{"formula": "amorphous phase of In-Ga-Zn-O with 2:3:1 cation stoichiometry", "case": "O atom (bonded to 1 In, 2 Ga and 1 Zn; 2.71 Å from the defect) at an O vacancy holding one H (charge -1; as H on metal; the missing O was bonded to 1 In and 2 Ga; nearest metals Ga at 1.7 Å, In at 1.8 Å, Ga at 2.1 Å, Ga at 3.0 Å and Ga at 3.5 Å)", "xc": "r²SCAN", "remark": "such values missed their lab check; a learned potential made the glass; the structure isn't a minimum in HSE06; metals trap two of the electrons, and in HSE06 such forms are almost never as stable as charge +1; includes a lasting rearrangement of the glass", "oxygen-17 quadrupolar coupling C_Q [MHz]": 2.93, "asymmetry parameter η of the electric field gradient tensor": 0.82}